{"compound": "Pb₂SnTiO₆", "space_group": "P4mm, no. 99", "method": "DFT-PBE", "effective mass of electrons [m_e]": 0.55}
{"compound": "barium aluminum tantalate", "space_group": "P4/mmm, no. 123", "system": "+2% biaxial strain in the (100) plane", "method": "DFT (LDA)", "remark": "doubtful", "effective mass of electrons [m_e]": 0.40}
{"compound": "TiO2", "space_group": "P3221", "system": "on the lattice of SnO2", "method": "DFT-r2SCAN", "effective mass of electrons [m_e]": 1.67, "expt.": "unstrained TiO2 (anatase, I41/amd): electron mass 1 m_e (single crystal)"}
{"compound": "ZrC₂O₆", "space_group": "C222, no. 21", "method": "DFT-PBE", "remark": "doubtful", "effective mass of electrons [m_e]": 1.81}
{"compound": "ordered Mo₀.₇₅W₀.₂₅S₂", "space_group": "P6̄m2, no. 187", "method": "PBE+D3(BJ)", "effective mass of electrons [m_e]": 0.59}
{"compound": "gallium(II) telluride", "system": "ultrathin sheet", "method": "DFT-PBE", "effective mass of electrons [m_e]": 0.27}
{"compound": "Ca₂ScNbO₆", "space_group": "P4/mmm, no. 123", "method": "DFT-PBEsol", "remark": "doubtful", "effective mass of electrons [m_e]": 0.41}
{"compound": "arsenopyrite iron sulfarsenide", "system": "+6.75% shear strain between [100] and [010]", "method": "DFT-PBEsol", "remark": "doubtful", "effective mass of electrons [m_e]": 2.94}
{"compound": "gallium monosulfide", "system": "ultrathin sheet", "method": "MS2", "effective mass of electrons [m_e]": 0.56}
{"compound": "barium dioxide", "space_group": "Pnma, no. 62", "system": "at 3 GPa", "method": "DFT-r2SCAN", "remark": "doubtful", "effective mass of electrons [m_e]": 1.97}
{"compound": "Ga4Al2P3As3", "space_group": "P3m1", "system": "+1% uniaxial strain along [11-20], other dimensions held", "method": "r2SCAN+D3(BJ)", "effective mass of electrons [m_e]": 0.15}
{"compound": "rhombohedral lanthanum gallium oxide", "space_group": "R3̄c, no. 167", "system": "+1.5% biaxial strain in the (0001) plane", "method": "DFT-PBEsol", "effective mass of electrons [m_e]": 0.49}